Simulation summary

diamond-cubic germanium [Fd$\bar{3}$m], fluorine at an interstitial site neighboring substitutional silicon (F$_{\mathrm{i}}$–Si$_{\mathrm{Ge}}$), at the measured lattice, charge +1, atom: Ge with 1 F at 1.99 Å and 3 Ge at 2.42 Å, 2.0 Å from the defect by r2SCAN -> Bader charge of Ge (ground state) 0.34 e, change in the Bader charge of Ge (from the perfect crystal) 0.34 e